We ran r2SCAN+rVV10 on an m-Hf₀.₅Zr₀.₅O₂ (001) slab in vacuum (P21/c, 6 cation layers) (clean slab, biaxial strain ε = +1.5%, Hf planes alternating with Zr planes) (remark: not checked against measurements) and found that its tension-positive in-plane stress of the strain-matched bulk in the direction of the 5.18 Å cell edge is 5.83 GPa, its tension-positive in-plane stress of the strain-matched bulk at right angles to the 5.18 Å cell edge is 6.82 GPa, its abs(σxy) of the bulk at equal strain (x ∥ 5.18 Å cell edge, xy = film plane) is 0.00 GPa, its surface stress σs parallel to the 5.18 Å side of the cell (+ tensile, − compressive) is 2.31 N/m, its surface stress in the in-plane direction orthogonal to the 5.18 Å edge of the surface cell (positive values tensile) is 2.64 N/m and its magnitude of the shear component of the surface stress along the 5.18 Å axis is 5.47 N/m.